When the aqueous cleavage of the Si-O bond of SiF-O at a corner of the prism Si6O9, on the edge between its two triangles, whose other corners bear H (a cluster model of SiO2) by F⁻ (associative attack at 1 molar etchant, with 3 more water molecules included explicitly) is calculated with ωB97M-V/C-PCM//B3LYP-D4 (remark: this method missed its lab check), the Gibbs energy of the product complex relative to the separated reactants (25 °C) is -10.4 kJ/mol.
We ran ωB97M-V/SMD//B3LYP-D4 on the aqueous cleavage of the Hf-O bond of Hf(OSiH3)2(OH)-OSiH3 (a cluster model of a silicate of Hf) by H3PO4 (3 further explicit waters, etchant at 1 mol/L, a path on which the metal first binds the new group) (remark: this method missed its lab check; includes the metal's uptake of water; the metal may hold too few waters; forms with a further bridge, which can be much lower, were left out) and found that its Gibbs energy of the product complex relative to the separated reactants (25 °C) is -60.1 kJ/mol.
We ran ωB97M-V/C-PCM//B3LYP-D4 on the aqueous SiF$_{3}$-OSi(OH)$_{3}$ + HF$_{2}$⁻ reaction (Si–O cleavage, SiO$_{2}$ cluster model) (associative attack at 1 molar etchant, with 4 more water molecules included explicitly) (remark: this method missed its lab check) and found that its Gibbs energy of the product complex relative to the separated reactants (25 °C) is -48.9 kJ/mol.
When H$_{3}$PO$_{4}$-mediated Si–O bond scission in the SiO$_{2}$ model cluster SiF$_{3}$-OSi(OH)$_{3}$ in water (1 extra explicit H2O, 1 M etchant, associative mechanism) is calculated with ωB97M-V/C-PCM//B3LYP-D4 (remark: this method missed its lab check), the Gibbs energy of the product complex relative to the separated reactants (25 °C) is 25.8 kJ/mol.
When the aqueous cleavage of the Si-Ge bond of SiH2(GeH3)-GeH3 (a cluster model of SiGe) by F⁻ (2 further explicit waters, etchant at 1 mol/L, associative path) is calculated with DLPNO-CCSD(T)/CBS//B3LYP-D4 plus ωB97M-V/SMD solvation (remark: this method missed its lab check), the Gibbs energy of the product complex relative to the separated reactants (25 °C) is -20.6 kJ/mol.
We ran ωB97M-V/SMD//B3LYP-D4 on wet-etch cleavage of the Si-C bond of SiF$_{3}$-C$_{2}$H$_{5}$ by HF$_{2}$⁻ in water (cluster stand-in for an as-deposited or plasma-exposed low-k film) (associative attack at 1 molar etchant, with 3 more water molecules included explicitly) (remark: this method missed its lab check) and found that its Gibbs energy of the product complex relative to the separated reactants (25 °C) is -99.1 kJ/mol.
When breaking of the Si-Si bond in Si(NH$_{2}$)$_{3}$-SiH$_{3}$ by OH⁻ in water (silicon-rich nitride modelled as a cluster) (associative attack at 1 molar etchant, with 3 more water molecules included explicitly) is calculated with r²SCAN-D4/SMD//B3LYP-D4 (remark: this method missed its lab check), the Gibbs energy of the product complex relative to the separated reactants (25 °C) is -96.5 kJ/mol.
When Si-Si bond cleavage in Si(OH)$_{3}$-SiH$_{2}$F (a cluster model of silicon) by HF$_{2}$⁻ in aqueous solution (associative attack at 1 molar etchant, with 3 more water molecules included explicitly) is calculated with ωB97M-V/C-PCM//B3LYP-D4 (remark: this method missed its lab check), the Gibbs energy of the product complex relative to the separated reactants (25 °C) is -122.3 kJ/mol.
When the aqueous cleavage of the Si-N bond of SiF3-NHSiH3 (a cluster model of silicon nitride) by acid hydrolysis with H3O⁺ (1 further explicit water, etchant at 1 mol/L, associative path) is calculated with DLPNO-CCSD(T)/CBS//B3LYP-D4 plus ωB97M-V/SMD solvation (remark: this method missed its lab check; with so few waters the separated reactants lie too high, so the etchant seems too reactive), the Gibbs energy of the product complex relative to the separated reactants (25 °C) is -48.9 kJ/mol.
We ran ωB97M-V/SMD//B3LYP-D4 on the aqueous cleavage of the Al-O bond of Al(OH)2(H2O)-OSi(OH)3 (a cluster model of a silicate of Al) by two HF (1 M pre-complexed etchant, +3 explicit H2O, new metal-ligand bond forms first) (remark: this method missed its lab check; includes the metal's uptake of water; the metal may hold too few waters; forms with a further bridge, which can be much lower, were left out) and found that its Gibbs energy of the product complex relative to the separated reactants (25 °C) is -84.7 kJ/mol.
When the aqueous cleavage of the Sc-O bond of Sc(OH)2(H2O)-OSi(OH)3 (a cluster model of a silicate of Sc) by HF with H3O⁺ (3 further explicit waters, etchant at 1 mol/L, its parts already together, a path on which the metal first binds the new group) is calculated with PBE0-D3(BJ)/SMD//B3LYP-D4 (remark: this method missed its lab check; includes the metal's uptake of water; the metal may hold too few waters; forms with a further bridge, which can be much lower, were left out), the Gibbs energy of the product complex relative to the separated reactants (25 °C) is -112.8 kJ/mol.
When the cleavage of the Al–O bond by H$_{2}$O$_{2}$ (O–O bond retained) in water for the Al(OH)F(H$_{2}$O)-OAl(OH)$_{2}$(H$_{2}$O) cluster model of Al$_{2}$O$_{3}$ (3 additional explicit waters, etchant concentration 1 mol/L, via initial coordination of the entering group to the metal) is calculated with r²SCAN-D4/SMD//B3LYP-D4 (remark: this method missed its lab check; includes the metal's uptake of water; the metal may hold too few waters; forms with a further bridge, which can be much lower, were left out), the Gibbs energy of the product complex relative to the separated reactants (25 °C) is -12.1 kJ/mol.